DFT results

r2SCAN gives AcNiGe [P4/nmm] a net moment of 0.00 μB per atom.

RPBE predicts that CrRh<sub>2</sub>Te<sub>4</sub> (001) [C2/m] has an adsorption energy of O by RPBE of -0.57 eV, an adsorption energy of CO by RPBE of -1.13 eV and an adsorption energy of O less that of CO by RPBE of 0.56 eV.